DFT results

Compound; Symmetry; Theory; Calculated smallest direct band-gap energy Eg,dir [eV]
orthorhombic HfGeTe4; No. 36; hybrid DFT (HSE06); 0.92